Relaxed structures from a DFT study of these cases:
- a 2-atom Mg cluster on 4H-SiC(0001), with one H on each top Si atom
- a single Mg adatom on 4H-SiC(0001), with one H on each top Si atom
- a 3-atom Mg cluster on 4H-SiC(0001), with one H on each top Si atom
- a 4-atom Mg cluster on 4H-SiC(0001), with one H on each top Si atom

They can include metastable forms and reference structures, such as a clean host or a free molecule. Learned potentials proposed many of the starting structures, and made any amorphous part.

A slab (C48H24Mg3Si48), relaxed in rev-vdW-DF2 with the first 36 atoms held:
123
Lattice="10.6518 0 0 -5.3259 9.2248 0 0 0 29.3" pbc="T T F"
H 0 0 2
H 5.326 0 2
H 2.663 1.537 2
H 7.989 1.537 2
H 0 3.075 2
H 5.326 3.075 2
H -2.663 4.612 2
H 2.663 4.612 2
H 0 6.15 2
H 5.326 6.15 2
H -2.663 7.687 2
H 2.663 7.687 2
C 0 0 3.098
C 5.326 0 3.098
C 2.663 1.537 3.098
C 7.989 1.537 3.098
C 0 3.075 3.098
C 5.326 3.075 3.098
C -2.663 4.612 3.098
C 2.663 4.612 3.098
C 0 6.15 3.098
C 5.326 6.15 3.098
C -2.663 7.687 3.098
C 2.663 7.687 3.098
Si 3.551 0 3.729
Si 8.876 0 3.729
Si 0.888 1.537 3.729
Si 6.214 1.537 3.729
Si -1.775 3.075 3.729
Si 3.551 3.075 3.729
Si 0.888 4.612 3.729
Si 6.214 4.612 3.729
Si -1.775 6.15 3.729
Si 3.551 6.15 3.729
Si -4.438 7.687 3.729
Si 0.888 7.687 3.729
C 3.551 0 5.624
C 8.876 0 5.624
C 0.888 1.537 5.624
C 6.214 1.537 5.624
C -1.775 3.075 5.624
C 3.551 3.075 5.624
C 0.888 4.612 5.624
C 6.214 4.612 5.624
C -1.775 6.15 5.624
C 3.551 6.149 5.624
C -4.438 7.687 5.624
C 0.888 7.687 5.624
Si 0 -0.001 6.259
Si 5.326 0 6.26
Si 2.663 1.537 6.26
Si 7.989 1.537 6.259
Si 0 3.075 6.26
Si 5.326 3.075 6.26
Si -2.663 4.612 6.26
Si 2.663 4.612 6.259
Si 0 6.15 6.26
Si 5.326 6.149 6.26
Si -2.663 7.687 6.26
Si 2.663 7.687 6.259
C 0 -0.001 8.149
C 2.663 1.537 8.15
C 7.989 1.537 8.149
C 0 3.074 8.15
C 5.326 3.074 8.15
C -2.662 4.612 8.15
C 2.663 4.612 8.149
C 5.326 6.149 8.149
C -2.663 7.687 8.15
C 2.663 7.687 8.149
C 5.326 0 8.15
C 0 6.15 8.15
Si 1.776 -0.001 8.79
Si 7.101 0 8.79
Si -0.887 1.537 8.79
Si 4.438 1.537 8.791
Si 1.776 3.075 8.791
Si 7.101 3.075 8.79
Si -0.887 4.612 8.791
Si 4.438 4.612 8.79
Si -3.55 6.149 8.79
Si 1.776 6.149 8.79
Si -0.888 7.687 8.791
Si 4.438 7.686 8.79
C 1.776 0 10.688
C 7.101 0 10.688
C -0.887 1.537 10.689
C 4.438 1.537 10.691
C 1.775 3.075 10.69
C 7.102 3.075 10.689
C -0.887 4.612 10.69
C 4.438 4.611 10.689
C -3.55 6.149 10.689
C 1.775 6.15 10.689
C -0.888 7.687 10.691
C 4.439 7.687 10.689
Si 0.001 -0.001 11.314
Si 5.327 0 11.314
Si 2.662 1.537 11.314
Si 7.989 1.537 11.313
Si 0 3.075 11.314
Si 5.327 3.075 11.314
Si -2.663 4.612 11.314
Si 2.663 4.612 11.314
Si 0.001 6.149 11.314
Si 5.327 6.149 11.312
Si -2.664 7.687 11.314
Si 2.663 7.687 11.312
H 0.002 -0.001 12.815
H 5.329 0 12.815
H 2.661 1.536 12.814
H 7.989 1.536 12.814
H 0 3.074 12.815
H 5.327 3.075 12.814
H -2.663 4.612 12.815
H 2.663 4.613 12.814
H 0.002 6.149 12.815
H 5.326 6.149 12.814
H -2.665 7.688 12.815
H 2.663 7.687 12.814
Mg 9.554 1.337 15.786
Mg 4.208 7.3 15.787
Mg 3.907 8.932 18.627

A slab (C48H24Mg4Si48), relaxed in r2SCAN+rVV10 with the first 36 atoms held:
124
Lattice="10.6518 0 0 -5.3259 9.2248 0 0 0 29.3" pbc="T T F"
H 0 0 2
H 5.326 0 2
H 2.663 1.537 2
H 7.989 1.537 2
H 0 3.075 2
H 5.326 3.075 2
H -2.663 4.612 2
H 2.663 4.612 2
H 0 6.15 2
H 5.326 6.15 2
H -2.663 7.687 2
H 2.663 7.687 2
C 0 0 3.098
C 5.326 0 3.098
C 2.663 1.537 3.098
C 7.989 1.537 3.098
C 0 3.075 3.098
C 5.326 3.075 3.098
C -2.663 4.612 3.098
C 2.663 4.612 3.098
C 0 6.15 3.098
C 5.326 6.15 3.098
C -2.663 7.687 3.098
C 2.663 7.687 3.098
Si 3.551 0 3.729
Si 8.876 0 3.729
Si 0.888 1.537 3.729
Si 6.214 1.537 3.729
Si -1.775 3.075 3.729
Si 3.551 3.075 3.729
Si 0.888 4.612 3.729
Si 6.214 4.612 3.729
Si -1.775 6.15 3.729
Si 3.551 6.15 3.729
Si -4.438 7.687 3.729
Si 0.888 7.687 3.729
C 3.551 0 5.617
C 8.877 0 5.617
C 0.888 1.537 5.617
C 6.214 1.537 5.617
C -1.775 3.075 5.617
C 3.551 3.075 5.617
C 0.888 4.612 5.617
C 6.214 4.612 5.617
C -1.775 6.15 5.617
C 3.551 6.15 5.617
C -4.438 7.687 5.617
C 0.888 7.687 5.617
Si 0 0 6.245
Si 5.326 0 6.245
Si 2.663 1.537 6.245
Si 7.989 1.537 6.245
Si 0 3.075 6.245
Si 5.326 3.075 6.245
Si -2.663 4.612 6.245
Si 2.663 4.612 6.245
Si 0 6.15 6.245
Si 5.326 6.15 6.245
Si -2.663 7.687 6.245
Si 2.663 7.687 6.245
C 0 -0.001 8.128
C 5.326 0 8.129
C 2.663 1.537 8.129
C 7.989 1.537 8.129
C 0 3.074 8.129
C 5.326 3.075 8.129
C -2.663 4.612 8.129
C 2.663 4.612 8.128
C 0 6.149 8.128
C 5.326 6.149 8.129
C -2.663 7.687 8.128
C 2.663 7.687 8.129
Si 1.775 0 8.763
Si 7.101 -0.001 8.764
Si -0.887 1.536 8.763
Si 4.438 1.537 8.764
Si 1.776 3.074 8.762
Si 7.101 3.074 8.762
Si -0.887 4.612 8.761
Si 4.438 4.612 8.763
Si -3.551 6.15 8.761
Si 1.776 6.149 8.763
Si -0.887 7.687 8.761
Si 4.438 7.687 8.763
C 1.775 0 10.655
C 4.438 1.537 10.656
C 9.764 1.536 10.656
C 1.777 3.074 10.655
C 7.101 3.074 10.655
C -0.887 4.611 10.655
C 4.437 4.611 10.656
C 1.776 6.149 10.655
C 7.1 6.149 10.655
C -0.888 7.686 10.654
C 4.437 7.688 10.655
C 1.775 9.223 10.656
Si 2.663 1.536 11.274
Si 7.989 1.536 11.271
Si 0.002 3.072 11.267
Si 5.325 3.074 11.272
Si 2.662 4.611 11.274
Si 7.989 4.611 11.265
Si 0.001 6.149 11.268
Si 5.324 6.149 11.268
Si -2.663 7.687 11.268
Si 2.663 7.686 11.274
Si -5.326 9.223 11.274
Si 0 9.224 11.272
H 2.659 1.536 12.765
H 7.987 1.544 12.766
H 0.001 3.075 12.762
H 5.334 3.075 12.766
H -2.66 4.615 12.766
H 2.66 4.612 12.765
H -0.003 6.149 12.764
H 5.326 6.15 12.762
H -2.663 7.684 12.764
H 2.663 7.683 12.765
H -5.324 9.222 12.766
H -0.004 9.219 12.766
Mg -1.062 4.327 15.414
Mg 6.966 5.838 15.411
Mg -0.864 7.703 15.524
Mg 6.783 2.481 15.65

A slab (C48H24Mg4Si48), relaxed in r2SCAN+rVV10 with the first 36 atoms held:
124
Lattice="10.6518 0 0 -5.3259 9.2248 0 0 0 29.3" pbc="T T F"
H 0 0 2
H 5.326 0 2
H 2.663 1.537 2
H 7.989 1.537 2
H 0 3.075 2
H 5.326 3.075 2
H -2.663 4.612 2
H 2.663 4.612 2
H 0 6.15 2
H 5.326 6.15 2
H -2.663 7.687 2
H 2.663 7.687 2
C 0 0 3.098
C 5.326 0 3.098
C 2.663 1.537 3.098
C 7.989 1.537 3.098
C 0 3.075 3.098
C 5.326 3.075 3.098
C -2.663 4.612 3.098
C 2.663 4.612 3.098
C 0 6.15 3.098
C 5.326 6.15 3.098
C -2.663 7.687 3.098
C 2.663 7.687 3.098
Si 3.551 0 3.729
Si 8.876 0 3.729
Si 0.888 1.537 3.729
Si 6.214 1.537 3.729
Si -1.775 3.075 3.729
Si 3.551 3.075 3.729
Si 0.888 4.612 3.729
Si 6.214 4.612 3.729
Si -1.775 6.15 3.729
Si 3.551 6.15 3.729
Si -4.438 7.687 3.729
Si 0.888 7.687 3.729
C 3.551 0 5.617
C 8.877 0 5.617
C 0.888 1.537 5.617
C 6.214 1.537 5.617
C -1.775 3.075 5.617
C 3.551 3.075 5.617
C 0.888 4.612 5.617
C 6.214 4.612 5.617
C -1.775 6.15 5.617
C 3.551 6.15 5.617
C -4.438 7.687 5.617
C 0.888 7.687 5.617
Si 0 0 6.245
Si 5.326 0 6.245
Si 2.663 1.538 6.245
Si 7.989 1.538 6.246
Si 0 3.075 6.246
Si 5.326 3.075 6.245
Si -2.663 4.612 6.246
Si 2.663 4.613 6.245
Si 0 6.15 6.246
Si 5.326 6.15 6.246
Si -2.663 7.687 6.245
Si 2.663 7.687 6.246
C 0 0 8.129
C 5.327 0 8.129
C 2.663 1.537 8.128
C 7.989 1.538 8.129
C 0 3.075 8.129
C 5.327 3.075 8.129
C -2.663 4.612 8.13
C 2.663 4.613 8.129
C 0 6.15 8.129
C 5.327 6.15 8.129
C -2.662 7.687 8.129
C 2.663 7.688 8.129
Si 1.776 0 8.763
Si 7.102 0 8.764
Si -0.887 1.538 8.764
Si 4.439 1.538 8.763
Si 1.775 3.075 8.763
Si 7.102 3.075 8.765
Si -0.887 4.613 8.765
Si 4.439 4.612 8.764
Si -3.55 6.15 8.765
Si 1.776 6.15 8.764
Si -0.887 7.687 8.764
Si 4.439 7.687 8.764
C 1.775 -0.001 10.654
C 7.102 0 10.657
C -0.887 1.538 10.656
C 4.439 1.538 10.654
C 1.775 3.076 10.654
C 7.102 3.075 10.658
C -0.887 4.613 10.658
C 4.439 4.612 10.656
C -3.55 6.15 10.658
C 1.775 6.15 10.657
C -0.888 7.687 10.657
C 4.438 7.687 10.657
Si 0.001 0 11.27
Si 5.326 0 11.27
Si 2.663 1.538 11.271
Si 7.989 1.538 11.274
Si 0.001 3.075 11.274
Si 5.326 3.074 11.274
Si -2.663 4.612 11.275
Si 2.663 4.612 11.269
Si 5.326 6.15 11.274
Si 0 6.15 11.274
Si -2.663 7.688 11.274
Si 2.663 7.687 11.273
H 0.003 0.001 12.764
H 5.324 0.002 12.764
H 2.663 1.538 12.762
H 7.99 1.536 12.766
H 0.005 3.074 12.766
H 5.323 3.072 12.766
H -2.662 4.612 12.766
H 2.663 4.61 12.763
H 0.002 6.151 12.766
H 5.324 6.15 12.766
H -2.663 7.692 12.766
H 2.663 7.687 12.765
Mg 4.173 0.655 15.844
Mg 2.697 3.31 15.849
Mg 1.135 0.704 15.863
Mg 2.683 1.56 18.363

A slab (C48H24Mg4Si48), relaxed in r2SCAN+rVV10 with the first 36 atoms held:
124
Lattice="10.6518 0 0 -5.3259 9.2248 0 0 0 29.3" pbc="T T F"
H 0 0 2
H 5.326 0 2
H 2.663 1.537 2
H 7.989 1.537 2
H 0 3.075 2
H 5.326 3.075 2
H -2.663 4.612 2
H 2.663 4.612 2
H 0 6.15 2
H 5.326 6.15 2
H -2.663 7.687 2
H 2.663 7.687 2
C 0 0 3.098
C 5.326 0 3.098
C 2.663 1.537 3.098
C 7.989 1.537 3.098
C 0 3.075 3.098
C 5.326 3.075 3.098
C -2.663 4.612 3.098
C 2.663 4.612 3.098
C 0 6.15 3.098
C 5.326 6.15 3.098
C -2.663 7.687 3.098
C 2.663 7.687 3.098
Si 3.551 0 3.729
Si 8.876 0 3.729
Si 0.888 1.537 3.729
Si 6.214 1.537 3.729
Si -1.775 3.075 3.729
Si 3.551 3.075 3.729
Si 0.888 4.612 3.729
Si 6.214 4.612 3.729
Si -1.775 6.15 3.729
Si 3.551 6.15 3.729
Si -4.438 7.687 3.729
Si 0.888 7.687 3.729
C 3.551 0 5.617
C 8.877 0 5.617
C 0.888 1.537 5.617
C 6.214 1.537 5.617
C -1.775 3.075 5.617
C 3.551 3.075 5.617
C 0.888 4.612 5.617
C 6.214 4.612 5.617
C -1.775 6.15 5.617
C 3.551 6.15 5.617
C -4.438 7.687 5.617
C 0.888 7.687 5.617
Si 0 0 6.245
Si 5.326 0 6.245
Si 2.663 1.537 6.245
Si 7.989 1.537 6.245
Si 0 3.075 6.245
Si 5.326 3.075 6.245
Si -2.663 4.612 6.246
Si 2.663 4.612 6.245
Si 0 6.15 6.245
Si 5.326 6.15 6.245
Si -2.663 7.687 6.245
Si 2.664 7.687 6.245
C 0 0 8.129
C 5.327 0 8.129
C 2.664 1.537 8.129
C 7.989 1.537 8.129
C 0 3.075 8.128
C 5.327 3.074 8.128
C -2.663 4.612 8.129
C 2.663 4.612 8.128
C 0 6.149 8.128
C 5.327 6.15 8.128
C -2.662 7.687 8.129
C 2.664 7.687 8.129
Si 1.776 0 8.764
Si 7.102 0 8.764
Si -0.887 1.537 8.764
Si 4.439 1.537 8.764
Si 1.775 3.075 8.762
Si 7.102 3.075 8.764
Si -0.887 4.612 8.764
Si 4.439 4.612 8.762
Si -3.55 6.15 8.764
Si 1.776 6.15 8.762
Si -0.887 7.687 8.764
Si 4.439 7.687 8.764
C 1.776 -0.001 10.656
C 7.102 0 10.656
C -0.887 1.537 10.656
C 4.439 1.537 10.656
C 1.775 3.074 10.653
C 7.102 3.075 10.656
C -0.887 4.612 10.657
C 4.439 4.612 10.652
C -3.55 6.15 10.656
C 1.776 6.15 10.652
C -0.887 7.687 10.657
C 4.439 7.687 10.656
Si 0.001 0 11.273
Si 5.327 0 11.274
Si 2.663 1.538 11.271
Si 7.989 1.538 11.273
Si 0.001 3.075 11.272
Si 5.326 3.076 11.272
Si -2.663 4.612 11.273
Si 2.664 4.612 11.27
Si 0.002 6.149 11.271
Si 5.326 6.149 11.271
Si -2.663 7.687 11.273
Si 2.663 7.686 11.271
H 0.001 0 12.765
H 5.327 0 12.765
H 2.661 1.541 12.764
H 7.989 1.537 12.764
H 0.005 3.074 12.765
H 5.325 3.079 12.764
H 2.664 4.613 12.76
H 7.987 4.612 12.764
H 0.007 6.149 12.764
H 5.325 6.146 12.764
H -2.663 7.687 12.764
H 2.661 7.682 12.764
Mg 1.985 2.937 15.819
Mg 1.951 5.961 15.78
Mg 4.585 4.483 15.958
Mg 2.693 4.488 18.355

A slab (C48H24Mg4Si48, net moment 0.2 μB), relaxed in PBEsol with the first 36 atoms held:
124
Lattice="10.6518 0 0 -5.3259 9.2248 0 0 0 29.3" pbc="T T F"
H 0 0 2
H 5.326 0 2
H 2.663 1.537 2
H 7.989 1.537 2
H 0 3.075 2
H 5.326 3.075 2
H -2.663 4.612 2
H 2.663 4.612 2
H 0 6.15 2
H 5.326 6.15 2
H -2.663 7.687 2
H 2.663 7.687 2
C 0 0 3.098
C 5.326 0 3.098
C 2.663 1.537 3.098
C 7.989 1.537 3.098
C 0 3.075 3.098
C 5.326 3.075 3.098
C -2.663 4.612 3.098
C 2.663 4.612 3.098
C 0 6.15 3.098
C 5.326 6.15 3.098
C -2.663 7.687 3.098
C 2.663 7.687 3.098
Si 3.551 0 3.729
Si 8.876 0 3.729
Si 0.888 1.537 3.729
Si 6.214 1.537 3.729
Si -1.775 3.075 3.729
Si 3.551 3.075 3.729
Si 0.888 4.612 3.729
Si 6.214 4.612 3.729
Si -1.775 6.15 3.729
Si 3.551 6.15 3.729
Si -4.438 7.687 3.729
Si 0.888 7.687 3.729
C 3.551 -0.001 5.617
C 8.877 0 5.618
C 0.887 1.537 5.617
C 6.214 1.537 5.617
C -1.775 3.075 5.617
C 3.551 3.075 5.618
C 0.888 4.612 5.617
C 6.214 4.612 5.618
C -1.775 6.15 5.617
C 3.551 6.149 5.617
C -4.438 7.687 5.618
C 0.888 7.687 5.617
Si 0 0 6.247
Si 5.326 0 6.245
Si 2.663 1.537 6.246
Si 7.989 1.538 6.246
Si 0 3.075 6.247
Si 5.327 3.075 6.246
Si -2.663 4.612 6.246
Si 2.663 4.612 6.247
Si 0 6.149 6.246
Si 5.326 6.15 6.247
Si -2.663 7.687 6.246
Si 2.663 7.686 6.246
C 0 -0.001 8.133
C 5.326 0 8.131
C 2.663 1.536 8.131
C 7.989 1.537 8.132
C 0.001 3.074 8.133
C 5.326 3.075 8.132
C -2.663 4.612 8.132
C 2.663 4.611 8.133
C 0 6.149 8.132
C 5.326 6.149 8.133
C -2.663 7.687 8.132
C 2.663 7.686 8.131
Si 1.775 0 8.764
Si -0.888 1.536 8.765
Si 4.437 1.536 8.762
Si 1.777 3.073 8.764
Si 7.101 3.074 8.762
Si -0.888 4.612 8.762
Si 4.438 4.611 8.765
Si -3.55 6.149 8.762
Si 1.776 6.149 8.763
Si -0.888 7.687 8.761
Si 4.437 7.687 8.764
Si 1.776 9.223 8.762
C 1.773 -0.001 10.66
C 4.436 1.535 10.657
C 9.763 1.535 10.662
C 1.777 3.072 10.66
C 7.1 3.072 10.659
C -0.888 4.611 10.66
C 4.438 4.61 10.662
C 1.776 6.147 10.66
C 7.101 6.148 10.66
C -0.888 7.686 10.657
C 4.436 7.687 10.66
C 1.775 9.221 10.656
Si 5.326 -0.001 11.27
Si 2.663 1.535 11.278
Si 7.987 1.532 11.27
Si 0.002 3.072 11.268
Si 5.323 3.07 11.27
Si 2.662 4.61 11.277
Si 7.988 4.609 11.267
Si 5.324 6.15 11.269
Si 0.001 6.15 11.268
Si -2.663 7.688 11.268
Si 2.662 7.685 11.277
Si 5.325 9.222 11.277
H 2.67 1.526 12.782
H 7.968 1.542 12.784
H -0.003 3.091 12.784
H 5.342 3.058 12.784
H -2.658 4.619 12.795
H 2.658 4.609 12.782
H -0.009 6.156 12.787
H 5.341 6.154 12.784
H -2.655 7.68 12.786
H 2.654 7.687 12.782
H -0.003 9.216 12.783
H 5.326 9.22 12.782
Mg -0.966 4.439 15.072
Mg 7.03 5.992 15.072
Mg 6.907 2.732 15.193
Mg -0.822 7.729 15.227

A slab (C48H24Mg4Si48), relaxed in rev-vdW-DF2 with the first 36 atoms held:
124
Lattice="10.6518 0 0 -5.3259 9.2248 0 0 0 29.3" pbc="T T F"
H 0 0 2
H 5.326 0 2
H 2.663 1.537 2
H 7.989 1.537 2
H 0 3.075 2
H 5.326 3.075 2
H -2.663 4.612 2
H 2.663 4.612 2
H 0 6.15 2
H 5.326 6.15 2
H -2.663 7.687 2
H 2.663 7.687 2
C 0 0 3.098
C 5.326 0 3.098
C 2.663 1.537 3.098
C 7.989 1.537 3.098
C 0 3.075 3.098
C 5.326 3.075 3.098
C -2.663 4.612 3.098
C 2.663 4.612 3.098
C 0 6.15 3.098
C 5.326 6.15 3.098
C -2.663 7.687 3.098
C 2.663 7.687 3.098
Si 3.551 0 3.729
Si 8.876 0 3.729
Si 0.888 1.537 3.729
Si 6.214 1.537 3.729
Si -1.775 3.075 3.729
Si 3.551 3.075 3.729
Si 0.888 4.612 3.729
Si 6.214 4.612 3.729
Si -1.775 6.15 3.729
Si 3.551 6.15 3.729
Si -4.438 7.687 3.729
Si 0.888 7.687 3.729
C 3.551 0 5.625
C 8.877 -0.001 5.625
C 0.888 1.537 5.624
C 6.214 1.537 5.624
C -1.775 3.075 5.625
C 3.551 3.074 5.625
C 0.888 4.612 5.625
C 6.214 4.612 5.625
C -1.775 6.15 5.625
C 3.551 6.149 5.624
C -4.438 7.687 5.625
C 0.888 7.687 5.625
Si 0 -0.001 6.259
Si 5.326 -0.001 6.258
Si 2.663 1.537 6.258
Si 7.989 1.537 6.258
Si 0 3.075 6.259
Si 5.326 3.075 6.258
Si -2.663 4.612 6.259
Si 2.663 4.612 6.259
Si 0 6.149 6.259
Si 5.326 6.15 6.259
Si -2.663 7.687 6.259
Si 2.663 7.686 6.258
C 0 -0.001 8.15
C 2.662 1.536 8.149
C 7.989 1.537 8.149
C 5.326 3.074 8.149
C -2.663 4.612 8.15
C 2.663 4.612 8.15
C 2.663 7.686 8.149
C 0 9.224 8.149
C 0 3.074 8.15
C 0 6.149 8.15
C 5.326 6.149 8.15
C -2.663 7.687 8.15
Si 1.775 -0.001 8.789
Si -0.888 1.536 8.788
Si 4.438 1.536 8.787
Si 1.776 3.074 8.789
Si 7.101 3.074 8.788
Si -0.888 4.611 8.788
Si 4.438 4.611 8.787
Si -3.551 6.149 8.788
Si 1.776 6.149 8.789
Si -0.888 7.686 8.789
Si 4.438 7.687 8.789
Si 1.776 9.223 8.787
C 1.774 -0.001 10.69
C 4.436 1.535 10.686
C 9.764 1.535 10.688
C 1.777 3.073 10.689
C 7.099 3.071 10.69
C -0.888 4.611 10.69
C 4.437 4.611 10.688
C 1.776 6.148 10.691
C 7.101 6.148 10.69
C -0.888 7.686 10.69
C 4.437 7.687 10.689
C 1.775 9.221 10.686
Si 5.327 0 11.311
Si 2.663 1.536 11.315
Si 7.989 1.532 11.308
Si 0.001 3.071 11.308
Si 5.322 3.072 11.308
Si 2.663 4.611 11.315
Si 7.987 4.609 11.306
Si 0 6.149 11.311
Si 5.323 6.149 11.308
Si -2.663 7.687 11.311
Si 2.663 7.686 11.315
Si 5.326 9.223 11.314
H 10.649 0.002 12.816
H 2.667 1.537 12.816
H 7.98 1.529 12.812
H -0.003 3.078 12.812
H 5.323 3.064 12.812
H -2.662 4.615 12.817
H 2.666 4.611 12.816
H 5.33 6.148 12.812
H -0.003 6.154 12.817
H -2.656 7.687 12.817
H 2.663 7.69 12.816
H 0 9.224 12.814
Mg -0.965 4.401 15.328
Mg 6.965 5.969 15.331
Mg 6.811 2.551 15.512
Mg -0.801 7.832 15.59

A slab (C48H24Mg4Si48), relaxed in PBEsol with the first 36 atoms held:
124
Lattice="10.6518 0 0 -5.3259 9.2248 0 0 0 29.3" pbc="T T F"
H 0 0 2
H 5.326 0 2
H 2.663 1.537 2
H 7.989 1.537 2
H 0 3.075 2
H 5.326 3.075 2
H -2.663 4.612 2
H 2.663 4.612 2
H 0 6.15 2
H 5.326 6.15 2
H -2.663 7.687 2
H 2.663 7.687 2
C 0 0 3.098
C 5.326 0 3.098
C 2.663 1.537 3.098
C 7.989 1.537 3.098
C 0 3.075 3.098
C 5.326 3.075 3.098
C -2.663 4.612 3.098
C 2.663 4.612 3.098
C 0 6.15 3.098
C 5.326 6.15 3.098
C -2.663 7.687 3.098
C 2.663 7.687 3.098
Si 3.551 0 3.729
Si 8.876 0 3.729
Si 0.888 1.537 3.729
Si 6.214 1.537 3.729
Si -1.775 3.075 3.729
Si 3.551 3.075 3.729
Si 0.888 4.612 3.729
Si 6.214 4.612 3.729
Si -1.775 6.15 3.729
Si 3.551 6.15 3.729
Si -4.438 7.687 3.729
Si 0.888 7.687 3.729
C 3.551 -0.001 5.617
C 8.877 0 5.617
C 0.888 1.537 5.618
C 6.214 1.537 5.617
C -1.775 3.075 5.617
C 3.551 3.075 5.617
C 0.888 4.612 5.617
C 6.214 4.612 5.618
C -1.775 6.149 5.617
C 3.551 6.15 5.617
C -4.438 7.687 5.617
C 0.888 7.687 5.618
Si 0 0 6.247
Si 5.326 0 6.247
Si 2.664 1.537 6.247
Si 7.989 1.537 6.247
Si 0 3.075 6.247
Si 5.326 3.074 6.247
Si -2.663 4.612 6.247
Si 2.663 4.612 6.247
Si 0 6.149 6.247
Si 5.326 6.15 6.247
Si -2.663 7.687 6.247
Si 2.663 7.687 6.247
C 0 -0.001 8.132
C 5.326 -0.001 8.133
C 2.664 1.536 8.132
C 7.989 1.537 8.132
C 0 3.074 8.132
C 5.326 3.074 8.132
C -2.663 4.612 8.132
C 2.663 4.612 8.131
C 0 6.149 8.132
C 5.326 6.15 8.132
C -2.663 7.687 8.132
C 2.664 7.687 8.132
Si 1.776 -0.001 8.767
Si 7.102 -0.001 8.768
Si -0.887 1.537 8.767
Si 4.439 1.537 8.768
Si 1.776 3.074 8.765
Si 7.102 3.074 8.767
Si -0.887 4.612 8.767
Si 4.439 4.612 8.766
Si -3.55 6.149 8.767
Si 1.776 6.149 8.766
Si -0.887 7.687 8.767
Si 4.439 7.687 8.768
C 7.101 -0.001 10.661
C -0.887 1.536 10.661
C 4.439 1.537 10.662
C 1.775 3.074 10.658
C 7.102 3.074 10.661
C -0.887 4.612 10.662
C 4.44 4.612 10.658
C -3.55 6.149 10.66
C 1.775 6.149 10.658
C -0.887 7.687 10.661
C 4.438 7.686 10.662
C -3.551 9.224 10.661
Si 0 -0.001 11.277
Si 5.326 -0.001 11.278
Si 2.663 1.537 11.276
Si 7.989 1.537 11.278
Si 0.001 3.074 11.276
Si 5.326 3.075 11.277
Si -2.663 4.612 11.277
Si 2.664 4.611 11.275
Si 0.001 6.149 11.277
Si 5.326 6.148 11.277
Si -2.663 7.686 11.278
Si 2.663 7.686 11.277
H 0.002 0.001 12.782
H 2.659 1.542 12.783
H 7.989 1.538 12.781
H 0.008 3.073 12.783
H 5.324 3.081 12.784
H 2.663 4.612 12.782
H 7.987 4.612 12.782
H 0.009 6.149 12.783
H 5.324 6.143 12.783
H -2.663 7.686 12.781
H 2.659 7.68 12.784
H 0.001 9.223 12.782
Mg 1.963 2.991 15.605
Mg 1.93 6.018 15.575
Mg 4.566 4.536 15.733
Mg 2.686 4.537 18.142

A slab (C48H24Mg4Si48), relaxed in rev-vdW-DF2 with the first 36 atoms held:
124
Lattice="10.6518 0 0 -5.3259 9.2248 0 0 0 29.3" pbc="T T F"
H 0 0 2
H 5.326 0 2
H 2.663 1.537 2
H 7.989 1.537 2
H 0 3.075 2
H 5.326 3.075 2
H -2.663 4.612 2
H 2.663 4.612 2
H 0 6.15 2
H 5.326 6.15 2
H -2.663 7.687 2
H 2.663 7.687 2
C 0 0 3.098
C 5.326 0 3.098
C 2.663 1.537 3.098
C 7.989 1.537 3.098
C 0 3.075 3.098
C 5.326 3.075 3.098
C -2.663 4.612 3.098
C 2.663 4.612 3.098
C 0 6.15 3.098
C 5.326 6.15 3.098
C -2.663 7.687 3.098
C 2.663 7.687 3.098
Si 3.551 0 3.729
Si 8.876 0 3.729
Si 0.888 1.537 3.729
Si 6.214 1.537 3.729
Si -1.775 3.075 3.729
Si 3.551 3.075 3.729
Si 0.888 4.612 3.729
Si 6.214 4.612 3.729
Si -1.775 6.15 3.729
Si 3.551 6.15 3.729
Si -4.438 7.687 3.729
Si 0.888 7.687 3.729
C 3.551 -0.001 5.624
C 8.877 0 5.624
C 0.888 1.537 5.624
C 6.214 1.537 5.624
C -1.775 3.075 5.624
C 3.551 3.075 5.624
C 0.888 4.612 5.624
C 6.214 4.612 5.624
C -1.775 6.149 5.624
C 3.551 6.15 5.624
C -4.438 7.687 5.624
C 0.888 7.687 5.624
Si 0 0 6.259
Si 5.326 -0.001 6.259
Si 2.663 1.537 6.259
Si 7.989 1.537 6.259
Si 0 3.074 6.259
Si 5.326 3.074 6.259
Si -2.663 4.612 6.259
Si 2.663 4.612 6.259
Si 0 6.149 6.259
Si 5.326 6.15 6.259
Si -2.663 7.687 6.259
Si 2.663 7.687 6.259
C 0 -0.001 8.15
C 5.326 -0.001 8.15
C 2.663 1.536 8.149
C 7.989 1.537 8.15
C 0 3.074 8.149
C 5.326 3.074 8.149
C -2.663 4.612 8.15
C 2.663 4.612 8.149
C 0 6.149 8.149
C 5.326 6.149 8.15
C -2.663 7.687 8.15
C 2.663 7.687 8.15
Si 1.775 -0.001 8.79
Si 7.101 0 8.79
Si -0.888 1.536 8.79
Si 4.438 1.537 8.79
Si 1.775 3.074 8.789
Si 7.101 3.074 8.79
Si -0.888 4.612 8.789
Si 4.439 4.612 8.789
Si -3.55 6.149 8.79
Si 1.775 6.149 8.789
Si -0.888 7.687 8.79
Si 4.438 7.687 8.79
C 7.101 -0.001 10.69
C 4.438 1.536 10.689
C 9.764 1.536 10.69
C 1.775 3.073 10.687
C 7.102 3.074 10.69
C -0.888 4.611 10.689
C 4.439 4.611 10.688
C -3.55 6.149 10.69
C 1.775 6.149 10.687
C -0.888 7.687 10.69
C 4.438 7.687 10.69
C -3.551 9.223 10.689
Si 0 -0.001 11.314
Si 5.326 -0.001 11.314
Si 2.663 1.536 11.313
Si 7.989 1.536 11.314
Si 0 3.074 11.312
Si 5.326 3.074 11.313
Si -2.663 4.611 11.314
Si 2.663 4.611 11.312
Si 0 6.149 11.312
Si 5.326 6.148 11.312
Si -2.663 7.687 11.314
Si 2.663 7.686 11.312
H 0.001 0 12.816
H 2.661 1.54 12.815
H 7.989 1.537 12.815
H 0.002 3.073 12.813
H 5.325 3.075 12.815
H -2.663 4.611 12.815
H 2.662 4.61 12.814
H 0.002 6.147 12.814
H 5.327 6.147 12.813
H -2.663 7.687 12.815
H 2.662 7.684 12.815
H 0 9.224 12.815
Mg 1.912 3.16 15.802
Mg 4.606 4.739 15.821
Mg 1.893 6.289 15.86
Mg 2.799 4.689 18.393
